Simulation summary

Formula  System  Method  Remark  IAO atomic charge of nitrogen in the electronic ground state [e]
SiO2 on the Si3N4 substrate in model 2  N atom (bonded to 2 Si at 1.72 to 1.75 Å with an angle of 90°; 0.0 Å from the defect's centre; 1.2 Å into the amorphous Si3N4 from the interface) at an N dangling bond (backed by two Si) (charge 0; spin moment 1 μB; 1.2 Å into the amorphous Si3N4 from the interface) in a stack  HSE06  one small model of the interface  -0.83